Simulation summary

Formula  Space group  System  Theory  Result
cassiterite (SnO₂)  -  iridium at the tin position (Ir(Sn))  HSE06  nearest-neighbor Ir-O distance (charge state +2) 1.88 Å; off-center distance of the Ir dopant, charge state +2 0.01 Å; nearest-neighbor Ir-O distance (charge state +1) 1.94 Å; off-center distance of the Ir dopant, charge state +1 0.01 Å; nearest-neighbor Ir-O distance (charge state 0) 1.98 Å; off-center distance of the Ir dopant, charge state 0 0.01 Å
baddeleyite-type HfO₂  -  iridium at the hafnium position (Ir(Hf))  HSE06  nearest-neighbor Ir-O distance (charge state +3) 1.84 Å; off-center distance of the Ir dopant, charge state +3 0.04 Å; nearest-neighbor Ir-O distance (charge state +2) 1.85 Å; off-center distance of the Ir dopant, charge state +2 0.25 Å; nearest-neighbor Ir-O distance (charge state +1) 1.95 Å; off-center distance of the Ir dopant, charge state +1 0.07 Å
B-Ta₂O₅  -  iridium at the tantalum position (Ir(Ta))  r2SCAN  nearest-neighbor Ir-O distance (charge state 0) 1.83 Å; off-center distance of the Ir dopant, charge state 0 0.14 Å; nearest-neighbor Ir-O distance (charge state -1) 1.93 Å; off-center distance of the Ir dopant, charge state -1 0.18 Å; nearest-neighbor Ir-O distance (charge state -2) 1.97 Å; off-center distance of the Ir dopant, charge state -2 0.20 Å
α-quartz SiO2  P3221  Ir on Si's site  HSE06  nearest-neighbor Ir-O distance (charge state -4) 2.09 Å; off-center distance of the Ir dopant, charge state -4 1.13 Å
sinoite (Si₂ON₂)  -  iridium at the silicon position (Ir(Si))  HSE06  nearest-neighbor Ir-O distance (charge state +1) 1.79 Å; off-center distance of the Ir dopant, charge state +1 0.24 Å; nearest-neighbor Ir-O distance (charge state 0) 1.88 Å; off-center distance of the Ir dopant, charge state 0 0.30 Å; nearest-neighbor Ir-N distance (charge state -1) 1.99 Å; off-center distance of the Ir dopant, charge state -1 0.43 Å
ZnO  -  iridium at the zinc position (Ir(Zn))  HSE06  nearest-neighbor Ir-O distance (charge state 0) 2.02 Å; off-center distance of the Ir dopant, charge state 0 0.39 Å
ZnInGaO4  R3m  Ir on In's site  DD-RSH-CAM  nearest-neighbor Ir-O distance (charge state +4) 1.88 Å; off-center distance of the Ir dopant, charge state +4 0.06 Å; nearest-neighbor Ir-O distance (charge state +2) 1.89 Å; off-center distance of the Ir dopant, charge state +2 0.02 Å; nearest-neighbor Ir-O distance (charge state +1) 2.00 Å; off-center distance of the Ir dopant, charge state +1 0.02 Å
ZrSiO₄  I4₁/amd  iridium at the zirconium position (Ir(Zr))  HSE06  nearest-neighbor Ir-O distance (charge state +2) 1.94 Å; off-center distance of the Ir dopant, charge state +2 0.24 Å; nearest-neighbor Ir-O distance (charge state +1) 2.00 Å; off-center distance of the Ir dopant, charge state +1 0.24 Å; nearest-neighbor Ir-O distance (charge state 0) 1.97 Å; off-center distance of the Ir dopant, charge state 0 0.49 Å
polar orthorhombic ZrO₂  -  iridium at the zirconium position (Ir(Zr))  HSE06  nearest-neighbor Ir-O distance (charge state 0) 1.96 Å; off-center distance of the Ir dopant, charge state 0 0.31 Å; nearest-neighbor Ir-O distance (charge state -1) 2.03 Å; off-center distance of the Ir dopant, charge state -1 0.40 Å; nearest-neighbor Ir-O distance (charge state -3) 1.99 Å; off-center distance of the Ir dopant, charge state -3 1.02 Å